DFT results

| crystal | space group | theory | calculated E_g [eV] |
|---|---|---|---|
| BiInGa2O6 | R3, No. 146 | PBE0 | 3.61 |